Hf2 Ni1 Pt1 [Amm2] | DFT (r2SCAN) | absorption of a small sphere in water (400 to 700 nm) 16 μm²/μm³ | absorption of a small sphere in water (700 to 1350 nm) 4.9 μm²/μm³
Bi1 La2 Rh4 Sn3 [P-4m2] | DFT (r2SCAN) | absorption of a small sphere in water (400 to 700 nm) 21 μm²/μm³ | absorption of a small sphere in water (700 to 1350 nm) 6.7 μm²/μm³
Ag2 Au1 Te3 [Immm] | DFT (r2SCAN) | absorption of a small sphere in water (400 to 700 nm) 26 μm²/μm³ | absorption of a small sphere in water (700 to 1350 nm) 2.5 μm²/μm³
PaRh3H [Pm-3m] | DFT (r2SCAN) | absorption of a small sphere in water (400 to 700 nm) 7.1 μm²/μm³ | absorption of a small sphere in water (700 to 1350 nm) 5.6 μm²/μm³
H3 Sc1 [Fm-3m] | DFT (r2SCAN) | absorption of a small sphere in water (400 to 700 nm) 20 μm²/μm³ | absorption of a small sphere in water (700 to 1350 nm) 6.4 μm²/μm³
As1 C2 Ta4 Zn1 [P-6m2] | DFT (r2SCAN) | absorption of a small sphere in water (400 to 700 nm) 13 μm²/μm³ | absorption of a small sphere in water (700 to 1350 nm) 4.8 μm²/μm³
Ti6Nb5Pt [Immm] | DFT (r2SCAN) | absorption of a small sphere in water (400 to 700 nm) 14 μm²/μm³ | absorption of a small sphere in water (700 to 1350 nm) 4.1 μm²/μm³
Ni1 P8 W1 [P-31c] | DFT (r2SCAN) | absorption of a small sphere in water (400 to 700 nm) 10 μm²/μm³ | absorption of a small sphere in water (700 to 1350 nm) 3.1 μm²/μm³
B1 Ge1 Nb4 [P4/mcc] | DFT (r2SCAN) | absorption of a small sphere in water (400 to 700 nm) 11 μm²/μm³ | absorption of a small sphere in water (700 to 1350 nm) 3.7 μm²/μm³
Al5 Ba4 Sn1 Sr1 [P-6m2] | DFT (r2SCAN) | absorption of a small sphere in water (400 to 700 nm) 16 μm²/μm³ | absorption of a small sphere in water (700 to 1350 nm) 4.7 μm²/μm³
B1 Ca1 Ga2 Ni2 [P4/mmm] | DFT (r2SCAN) | absorption of a small sphere in water (400 to 700 nm) 18 μm²/μm³ | absorption of a small sphere in water (700 to 1350 nm) 7.9 μm²/μm³
La4 Si1 Sn1 Te2 [P2/m] | r2SCAN+rVV10 | absorption of a small sphere in water (400 to 700 nm) 15 μm²/μm³ | absorption of a small sphere in water (700 to 1350 nm) 7.0 μm²/μm³
C2 Nb3 Zn1 [P6_3/mmc] | DFT (r2SCAN) | absorption of a small sphere in water (400 to 700 nm) 12 μm²/μm³ | absorption of a small sphere in water (700 to 1350 nm) 3.4 μm²/μm³
Cu1 La1 Rh1 [Imma] | DFT (r2SCAN) | absorption of a small sphere in water (400 to 700 nm) 12 μm²/μm³ | absorption of a small sphere in water (700 to 1350 nm) 4.4 μm²/μm³
Ag2Au [Cmcm] | DFT (r2SCAN) | absorption of a small sphere in water (400 to 700 nm) 39 μm²/μm³ | absorption of a small sphere in water (700 to 1350 nm) 1.1 μm²/μm³
Al3 Au2 La1 [P6/mmm] | DFT (r2SCAN) | absorption of a small sphere in water (400 to 700 nm) 16 μm²/μm³ | absorption of a small sphere in water (700 to 1350 nm) 5.2 μm²/μm³